Computed values

Formula, Symmetry, Method, ε2 at 3 eV excluding the intraband (Drude) term, ε2 at 5 eV excluding the intraband (Drude) term
Ba2Pt6GeSi, C2/m, r2SCAN meta-GGA, 13, 5.0